Simulation summary

When gaseous PbEt3 is calculated with ωB97M-V//PBE0-D3(BJ), the ground-state spin multiplicity is 2.
We ran ωB97M-V//ωB97X-D3(BJ) on gaseous HfCl3(NH3)⁺ (cation of: amminetrichlorohafnium) and found that its ground-state spin multiplicity is 1.
We ran ωB97M-V//ωB97X-D3(BJ) on gaseous AlHEt⁻ (anion of: ethylhydridoaluminium) and found that its ground-state spin multiplicity is 1.
We ran ωB97M-V//ωB97X-D3(BJ) on gaseous ReH2⁻ (anion of: rhenium dihydride) and found that its ground-state spin multiplicity is 5.
When gaseous Pd(allyl)⁻ (rearranged, anion of: (allyl)palladium) is calculated with ωB97M-V//ωB97X-D3(BJ), the ground-state spin multiplicity is 1.
We ran ωB97M-V//ωB97X-D3(BJ) on gaseous MoCl3(OiPr) (name: trichloro(isopropoxo)molybdenum) and found that its ground-state spin multiplicity is 3.
We ran ωB97M-V//ωB97X-D3(BJ) on gaseous Cr(acac)3⁺ (cation of: tris(acetylacetonato)chromium) (remark: a ground state's spin is unsure; spin-contaminated) and found that its ground-state spin multiplicity is 3.
When gaseous Ru(tfac)2 (tfac: trifluoroacetylacetonato) is calculated with ωB97M-V//PBE0-D3(BJ), the ground-state spin multiplicity is 3.
When gaseous HfCl(OH)⁻ (anion of: chloro(hydroxo)hafnium) is calculated with ωB97M-V//ωB97X-D3(BJ), the ground-state spin multiplicity is 2.
When gaseous MoOFCl (name: chlorofluorooxomolybdenum) is calculated with ωB97M-V//ωB97X-D3(BJ), the ground-state spin multiplicity is 3.
We ran ωB97M-V//ωB97X-D3(BJ) on gaseous OsOCl2 (name: dichlorooxoosmium) and found that its ground-state spin multiplicity is 1.
When gaseous Al(NEtMe)2⁻ (anion of: bis(ethylmethylamido)aluminium) is calculated with ωB97M-V//ωB97X-D3(BJ), the ground-state spin multiplicity is 1.
When gaseous VBr⁻ (anion of: vanadium monobromide) is calculated with ωB97M-V//ωB97X-D3(BJ) (remark: a ground state's spin is unsure), the ground-state spin multiplicity is 4.
When gaseous OiPr⁻ (anion of: isopropoxyl radical) is calculated with ωB97M-V//ωB97X-D3(BJ), the ground-state spin multiplicity is 1.
When gaseous WBr⁺ (cation of: tungsten monobromide) is calculated with ωB97M-V//ωB97X-D3(BJ), the ground-state spin multiplicity is 5.
When gaseous Si(OMe)⁻ (anion of: methoxosilicon) is calculated with ωB97M-V//ωB97X-D3(BJ), the ground-state spin multiplicity is 3.